Simulation summary

- huntite-type NdGa$_3$B$_4$O$_{12}$: r2SCAN elastic stiffness constant C$_{11}$ 351 GPa, elastic stiffness constant C$_{12}$ 216 GPa, elastic stiffness constant C$_{13}$ 112 GPa, elastic stiffness constant C$_{33}$ 233 GPa, elastic stiffness constant C$_{44}$ 56.5 GPa, elastic stiffness constant C$_{14}$ 18.5 GPa
- Y$_6$AsP$_3$Se$_2$ (C2/m): r2SCAN elastic stiffness constant C$_{46}$ -9.0 GPa
- Al$_2$Y$_3$Ge$_2$ (Immm): r2SCAN elastic stiffness constant C$_{11}$ 178 GPa, elastic stiffness constant C$_{12}$ 55.6 GPa, elastic stiffness constant C$_{13}$ 36.1 GPa, elastic stiffness constant C$_{22}$ 116 GPa, elastic stiffness constant C$_{23}$ 37.2 GPa, elastic stiffness constant C$_{33}$ 179 GPa
- C$_{12}$H$_{18}$N$_8$O$_6$ (P$\bar{1}$): r2SCAN+rVV10 elastic stiffness constant C$_{24}$ 0.5 GPa, elastic stiffness constant C$_{25}$ -0.6 GPa, elastic stiffness constant C$_{26}$ -5.9 GPa, elastic stiffness constant C$_{34}$ 0.5 GPa, elastic stiffness constant C$_{35}$ 6.9 GPa, elastic stiffness constant C$_{36}$ -1.0 GPa
- BaZnMnF7 (P21/c): r2SCAN+U elastic stiffness constant C$_{44}$ 31.1 GPa, elastic stiffness constant C$_{55}$ 30.1 GPa, elastic stiffness constant C$_{66}$ 28.2 GPa, elastic stiffness constant C$_{15}$ 8.3 GPa, elastic stiffness constant C$_{25}$ -6.7 GPa, elastic stiffness constant C$_{35}$ 8.5 GPa
- Cu$_4$Sc$_2$YSi$_4$ (Immm): r2SCAN elastic stiffness constant C$_{11}$ 237 GPa, elastic stiffness constant C$_{12}$ 78.5 GPa, elastic stiffness constant C$_{13}$ 56.2 GPa, elastic stiffness constant C$_{22}$ 229 GPa, elastic stiffness constant C$_{23}$ 63.6 GPa, elastic stiffness constant C$_{33}$ 248 GPa
- Fe$_2$As$_3$Se (Pm): r2SCAN elastic stiffness constant C$_{44}$ 82.3 GPa, elastic stiffness constant C$_{55}$ 138 GPa, elastic stiffness constant C$_{66}$ 130 GPa, elastic stiffness constant C$_{15}$ 5.7 GPa, elastic stiffness constant C$_{25}$ 3.0 GPa, elastic stiffness constant C$_{35}$ 2.0 GPa
- WO$_5$Se (Cc): r2SCAN elastic stiffness constant C$_{11}$ 66.6 GPa, elastic stiffness constant C$_{12}$ 19.4 GPa, elastic stiffness constant C$_{13}$ 49.5 GPa, elastic stiffness constant C$_{22}$ 68.7 GPa, elastic stiffness constant C$_{23}$ 14.0 GPa, elastic stiffness constant C$_{33}$ 212 GPa
- Pd$_{13}$Te$_2$ (P$\bar{1}$): r2SCAN elastic stiffness constant C$_{45}$ -7.3 GPa, elastic stiffness constant C$_{46}$ 0.5 GPa, elastic stiffness constant C$_{56}$ 3.9 GPa
- VNi$_2$Se$_4$ (P$\bar{4}$2m): r2SCAN+rVV10 elastic stiffness constant C$_{11}$ 83.6 GPa, elastic stiffness constant C$_{12}$ 15.9 GPa, elastic stiffness constant C$_{13}$ 11.8 GPa, elastic stiffness constant C$_{33}$ 28.6 GPa, elastic stiffness constant C$_{44}$ 6.5 GPa, elastic stiffness constant C$_{66}$ 16.4 GPa
- C$_9$H$_{16}$O$_5$Si$_2$ (C2/c): r2SCAN+rVV10 elastic stiffness constant C$_{46}$ 1.2 GPa
- ZnAl5S8 (F-43m): r2SCAN elastic stiffness constant C$_{11}$ 123 GPa, elastic stiffness constant C$_{12}$ 78.8 GPa, elastic stiffness constant C$_{44}$ 42.6 GPa